Simulation summary

LAK ΔSCF on r2SCAN geometries run on low-density non-crystalline InGaZnO4 (mass density 5.53 g/cm³), In atom (neighbours O at 2.08, 2.13 and 2.26 Å; H at 1.69 Å; nearest metal Ga at 3.37 Å; 1.69 Å from the defect) at an O vacancy holding one H (charge -1; as H on metal; the missing O was bonded to 2 In and 1 Zn; nearest metals Zn at 1.7 Å, In at 1.7 Å, In at 2.3 Å, Zn at 3.2 Å and In at 3.3 Å) (remark: not checked against measurements; a learned potential made the glass; metals trap two of the electrons, and in HSE06 such forms are almost never as stable as charge +1; without the cell's charged background, about 0.2 eV higher per unit of positive charge) finished: indium 3d core-level binding energy minus its mean value in the film without defects = -0.05 eV